Computed values

When Pd2CuGa in P4/mmm, tetragonal is calculated with PBEsol, the V/N is 14 Å^3/atom. We ran r2SCAN on CuMoO4 in Cmcm, orthorhombic and found that its cell length a is 5.642 Å, its cell parameter along the b axis is 9.203 Å, its unit cell dimension c is 5.901 Å, its density ρ is 4.845 g cm⁻³ and its mean nearest-neighbor separation is 1.807 Å.